DFT results

Task: estimate the rMS-RPBEl result for the Ca3InN3 (0001) surface (P63/m, No. 176) (12.5 Å thick layer) (remark: doubtful: it includes the strain energy of another functional's geometry).
Answer: surface energy 0.5 J/m2

Task: estimate the BEEF-vdW result for SnSi5C2Ge4 (P1, No. 1).
Answer: density of states within about 0.4 eV of the Fermi level 0.183 states/eV per atom

Q: What does DFT-HSE06 give for the (100) surface of Hf2CN (P4/nmm) (9.7 Å film)?
A: The density of states within about 0.2 eV of the Fermi level is 0.299 states/eV per atom.

Task: estimate the DFT-PBEsol result for the Sr3Au2Ga4 (010) surface (C2/m, No. 12) (9.0 Å thick layer).
Answer: surface energy 0.9 J/m2

Task: estimate the DFT-PBEsol result for Al substituting for Pt (5-fold site) in LaPt2Ga (Pnma) (1 in 16).
Answer: density of states within about 0.4 eV of the Fermi level 0.538 states/eV per atom

Q: What does HISS give for the MgPdF6 (10-10) surface (R-3, No. 148) (4.3 Å thick layer)?
A: The electron affinity is 8.0 eV.

Task: estimate the r2SCAN+D3(BJ) result for Sb2Se3S (Cm) (remark: doubtful).
Answer: mean electron effective mass 0.34 m_e

Task: estimate the MS0 result for the (110) surface of WNi2Cu (P4/mmm) (3.8 Å film).
Answer: density of states within about 0.2 eV of the Fermi level 1.034 states/eV per atom

Q: What does DFT-HSE06 give for Ti-site Ta (Ta_Ti) (site 1 of 2) in Ti3Pt3GeSi2 (Imm2, No. 44) (substituted fraction x = 1/12)?
A: The computed widest gap near the Fermi level is 1.548 eV and the computed gap between filled and empty levels is 0.000 eV.

Q: What does DFT-r2SCAN give for YbAuSb (P63mc, No. 186) (remark: doubtful: the average over energy may be far from the value at the Fermi level itself, and can even change the other way)?
A: The density of states within about 0.2 eV of the Fermi level is 0.218 states/eV per atom.

Q: What does DFT-r2SCAN give for a neutral Te interstitial (Te_i) in Y8Ge5Te (I-4, No. 82) (28 atoms/cell)?
A: The density of states within about 0.4 eV of the Fermi level is 0.592 states/eV per atom.

Task: estimate the DFT-PBEsol result for C-site Si (Si_C) (next to 3 Ta and 3 Ti) in TiTa5Al2C4 (P-3m1, No. 164) (doped with 6.25% silicon).
Answer: density of states within about 0.4 eV of the Fermi level 0.261 states/eV per atom

Task: estimate the PET-OMAD-S (machine-learned potential) result for a neutral N vacancy (site 3 of 8) in Zn3Al2Sn3N8 (Pm) (32-atom cell, from the pure elements).
Answer: formation energy 2.1 eV

Q: What does optPBE-vdW give for Sn2SeSC2N2F2 (Pmn21, No. 31)?
A: The formation energy is -0.7 eV/atom.

Task: estimate the PET-OMat-S (machine-learned potential) result for AuCu5Sn6 (P-31m, No. 162).
Answer: lowest optical phonon at the zone centre (negative if imaginary) 57.06 cm⁻¹

Task: estimate the TM result for the Sc3SiSe2 (010) surface (C2/c, No. 15) (11.4 Å thick layer).
Answer: density of states within about 0.2 eV of the Fermi level 0.587 states/eV per atom

Task: estimate the DFT-r2SCAN result for the Zr3AuC (110) surface (Cmcm, No. 63) (9.7 Å thick layer).
Answer: work function 3.1 eV

Task: estimate the DFT-HSE06 result for MgCuAs (P3m1).
Answer: density of states within about 0.2 eV of the Fermi level 0.076 states/eV per atom

Task: estimate the BEEF-vdW result for Sn-site Al (Al_Sn) (6-fold site) in PdNiAu2Sn4 (P2/m, No. 10) (substituted fraction x = 1/16).
Answer: density of states within about 0.4 eV of the Fermi level 0.423 states/eV per atom

Task: estimate the DFT-PBEsol result for LaAl (Cmcm, No. 63).
Answer: elastic Debye temperature 286.6 K

Task: estimate the HISS result for the ScRu2P2 (100) surface (I4/mmm, No. 139) (4.0 Å thick layer).
Answer: work function 4.9 eV

Q: What does DFT-PBEsol give for Ba5Ga5Si (P-6m2)?
A: The density of states within about 0.4 eV of the Fermi level is 0.456 states/eV per atom.

Task: estimate the DFT-PBEsol result for Sr2Ir3PtGa4 (P-4m2, No. 115).
Answer: density of states within about 0.4 eV of the Fermi level 0.375 states/eV per atom

Q: What does DFT-PBEsol give for MnCo3 (I4/mmm, No. 139) (remark: doubtful)?
A: The volume is 10 Å³/atom.

Q: What does HSE06+D3(BJ) give for Te-site Sb (Sb_Te) (4-fold site) in TaTe2Br2 (C2/m, No. 12) (substituted fraction x = 1/16) (remark: doubtful: the step to a band edge, which was taken from another method's bands, may not hold here)?
A: The computed gap between filled and empty levels is 0.000 eV.

Q: What does DFT-HSE06 give for the TiMoVO6 (100) surface (P42nm, No. 102) (9.4 Å thick layer) (remark: doubtful: this k-mesh is coarse for a metal)?
A: The electron affinity is 5.3 eV.

Task: estimate the DFT-r2SCAN result for Zn-site In (In_Zn) (4-fold site) in Ba2Au4AgZn3 (C222, No. 21) (substituted fraction x = 1/9).
Answer: density of states within about 0.4 eV of the Fermi level 0.413 states/eV per atom

Q: What does r2SCAN+SOC give for the Pt2AuZn3 (110) surface (P4/mmm, No. 123) (6.0 Å thick layer)?
A: The work function is 4.8 eV.

Task: estimate the EV93 result for La4AgZn3 (P4/mmm, No. 123).
Answer: density of states within about 0.4 eV of the Fermi level 1.000 states/eV per atom

Q: What does HSE06+D3 give for Bi2Sb2S3Te3 (P2/m)?
A: The volume is 30 Å³/atom.

Task: estimate the MACE-MPA-0 (machine-learned potential) result for Sr-site La (La_Sr) in Sr2PdAg (P4/mmm, No. 123) (substituted fraction x = 1/16).
Answer: substitution energy -0.4 eV

Task: estimate the SevenNet-l3i5 (machine-learned potential) result for Co-site Au (Au_Co) (next to 9 Co, 1 Fe and 2 Ni) in FeCo7Ni2 (P-1, No. 2) (substituted fraction x = 1/21).
Answer: substitution energy 0.8 eV